1. intermetallic Re2Al [I4/mmm], hop of a host Al atom into an adjacent Al vacancy, 4.22 Å jump with fractional vector -1, 1, 0: PBEsol + a wind-force scattering model (remark: the same calculation in r2SCAN missed its lab check; its sign is often wrong in transition metals) electron-wind coefficient K, the wind's effective charge times the resistivity (negative if pushed along the electron flow) (current along the jump) 70 μΩ cm
2. intermetallic ZrAl [Cmcm], hop of a host Al atom into an adjacent Al vacancy, 2.64 Å jump with fractional vector 0, -0.14, 0.5: PBEsol + a wind-force scattering model (remark: the same calculation in r2SCAN missed its lab check; not relaxed in its magnetic state; its sign is often wrong in transition metals) electron-wind coefficient K, the wind's effective charge times the resistivity (negative if pushed along the electron flow) (current along the jump) -117 μΩ cm
3. Ta [Im-3m], hop of a single Re impurity into an adjacent Ta vacancy, 2.86 Å jump with fractional vector 0.5, 0.5, 0.5: LAK + a wind-force scattering model (remark: the same calculation in r2SCAN missed its lab check; its sign is often wrong in transition metals) electron-wind coefficient K, the wind's effective charge times the resistivity (negative if pushed along the electron flow) (current along the jump) 71 μΩ cm
4. W [Im-3m], hop of a single Mg impurity into an adjacent W vacancy, 2.74 Å jump with fractional vector 0.5, 0.5, 0.5: PBEsol + a wind-force scattering model (remark: the same calculation in r2SCAN missed its lab check; the calculated sign isn't robust; its sign is often wrong in transition metals) electron-wind coefficient K, the wind's effective charge times the resistivity (negative if pushed along the electron flow) (current along the jump) 8 μΩ cm
5. rhodium silicide RhSi [Pnma], hop of a host Si atom into an adjacent Si vacancy, 2.66 Å jump with fractional vector -0.37, -0.5, 0.11: LAK + a wind-force scattering model (remark: the same calculation in r2SCAN missed its lab check; may be far off, as the crystal has few carriers; its sign is often wrong in transition metals) electron-wind coefficient K, the wind's effective charge times the resistivity (negative if pushed along the electron flow) (current along the jump) -337 μΩ cm
6. Rh [Fm-3m], jump of one solute Ag atom into a neighboring Rh vacancy, 2.69 Å jump with fractional vector 0, 0.5, 0.5: PBEsol + a wind-force scattering model (remark: the same calculation in r2SCAN missed its lab check; the calculated sign isn't robust; its sign is often wrong in transition metals) electron-wind coefficient K, the wind's effective charge times the resistivity (negative if pushed along the electron flow) (current along the jump) -1 μΩ cm
7. intermetallic Zr4Al3 [P6/mmm], hop of a host Zr atom into an adjacent Zr vacancy, 3.4 Å jump with fractional vector 0.33, 0.67, 0.24, from the 2e Zr site to the 2d Zr site: LAK + a wind-force scattering model (remark: the same calculation in r2SCAN missed its lab check; the calculated sign isn't robust; its sign is often wrong in transition metals) electron-wind coefficient K, the wind's effective charge times the resistivity (negative if pushed along the electron flow) (current along the jump) 13 μΩ cm
8. HfAl [Cmcm], jump of one host Al atom into a neighboring Al vacancy, 4.27 Å jump with fractional vector 0, 0, 1: PBEsol + a wind-force scattering model (remark: the same calculation in r2SCAN missed its lab check; another atom leaves its site on the way; its sign is often wrong in transition metals) electron-wind coefficient K, the wind's effective charge times the resistivity (negative if pushed along the electron flow) (current along the jump) -61 μΩ cm
9. Ag [Fm-3m], hop of a single Mo impurity into an adjacent Ag vacancy, 2.9 Å jump with fractional vector 0, 0.5, 0.5: r2SCAN + a wind-force scattering model (remark: this method missed its lab check; the functionals differ widely; not relaxed in its magnetic state) electron-wind coefficient K, the wind's effective charge times the resistivity (negative if pushed along the electron flow) (current along the jump) -287 μΩ cm
10. intermetallic Ni2Al3 [P-3m1], hop of a host Ni atom into an adjacent Ni vacancy, 4.15 Å jump with fractional vector 0.33, 0.67, 0.71: r2SCAN + a wind-force scattering model (remark: this method missed its lab check; its sign is often wrong in transition metals; the jump passes through an intermediate minimum) electron-wind coefficient K, the wind's effective charge times the resistivity (negative if pushed along the electron flow) (current along the jump) -294 μΩ cm, electron-wind coefficient K, the wind's effective charge times the resistivity (negative if pushed along the electron flow) (current along c) -242 μΩ cm, electron-wind coefficient K, the wind's effective charge times the resistivity (negative if pushed along the electron flow) (current across c) -409 μΩ cm
11. intermetallic CuAl2 [I4/mcm], hop of a host Al atom into an adjacent Al vacancy, 2.7 Å jump with fractional vector -0.32, -0.32, 0: PBEsol + a wind-force scattering model (remark: the same calculation in r2SCAN missed its lab check) electron-wind coefficient K, the wind's effective charge times the resistivity (negative if pushed along the electron flow) (current along the jump) -57 μΩ cm
12. Al2Ti [Cmmm], jump of one host Ti atom into a neighboring Ti vacancy, 3.99 Å jump with fractional vector 0, 0, 1, with the a axis shorter than b: PBEsol + a wind-force scattering model (remark: the same calculation in r2SCAN missed its lab check; its sign is often wrong in transition metals) electron-wind coefficient K, the wind's effective charge times the resistivity (negative if pushed along the electron flow) (current along the jump) -57 μΩ cm